1. FO₂RbSe in No. 40: r²SCAN formation energy -1.65 eV per atom
2. MoReTe₂ in No. 6: r2SCAN+rVV10 formation energy -0.16 eV per atom
3. pyrochlore yttrium digermanate in No. 227: HSE06 formation energy -2.71 eV per atom
4. NaLi2PH2 in Pmc21: r2SCAN+rVV10 formation energy -0.46 eV per atom
5. CTl₂Y₂ in No. 164: r2SCAN+rVV10 formation energy -0.46 eV per atom
6. As₂CaCu₂Li₂ in No. 166: r²SCAN formation energy -0.76 eV per atom
7. AgF₅Li₄ in No. 12: r²SCAN formation energy -2.72 eV per atom
8. COsTc₂ in No. 164: r²SCAN formation energy -0.06 eV per atom
9. Hf₃ReSb₂Zr₃ in No. 189: r²SCAN formation energy -0.54 eV per atom
10. Pd₃Sr in No. 221: r²SCAN formation energy -0.37 eV per atom
11. Be₄NaO₇Ta in No. 216: r²SCAN formation energy -2.93 eV per atom
12. Cl₄FGa₂Sc in No. 123: r2SCAN+rVV10 formation energy -1.91 eV per atom
13. Si4O5(PO4)2 in P-1: r²SCAN formation energy -2.69 eV per atom
14. MoNaO₆V in No. 143, without spin polarization: r²SCAN formation energy -2.29 eV per atom
15. RuSiY in No. 62: r²SCAN formation energy -0.87 eV per atom
16. Y3GePo2 in P-3m1: r2SCAN+rVV10 formation energy -1.25 eV per atom
17. Mn2Fe2N in P4/mmm: r²SCAN formation energy -0.19 eV per atom
18. Au₂O₄SiZn in No. 134: r²SCAN formation energy -1.48 eV per atom
19. KCO3 in C2/c: GGA-PBEsol formation energy -1.50 eV per atom
20. CaCl2 in Pa-3: r²SCAN formation energy -2.72 eV per atom [experiment: CaCl2 (CaCl2 type, Pnnm): formation enthalpy = -796 kJ/mol, or -2.75 eV/atom]
21. F₆GaRbTl₂ in No. 225: r²SCAN formation energy -2.56 eV per atom
22. inverse perovskite Ba₃OPb: r2SCAN+rVV10 formation energy -1.65 eV per atom
23. Na₃O in No. 164: r2SCAN+rVV10 formation energy -0.87 eV per atom
24. BaLiO₄V in No. 82: r²SCAN formation energy -2.88 eV per atom
25. Cu2ZnTiTe4 in Pmn21: r²SCAN formation energy -0.39 eV per atom
26. Cs3TlF4 in Pm-3m: r2SCAN+rVV10 formation energy -2.63 eV per atom
27. L21-AlNi₂Ti: r²SCAN formation energy -0.64 eV per atom
28. Br₃LuSe₂W in No. 143: r2SCAN+rVV10 formation energy -1.42 eV per atom
29. AgAlZr in No. 216: r²SCAN formation energy -0.13 eV per atom
30. Ca₃Cu₂Y₅Zn₂ in No. 6: r²SCAN formation energy -0.14 eV per atom
31. orthorhombic TlF in Pbcm: optB86b-vdW formation energy -1.78 eV per atom [experiment: formation enthalpy = -325 kJ/mol (298 K)]
32. H₂LiPd in No. 166: r²SCAN formation energy -0.27 eV per atom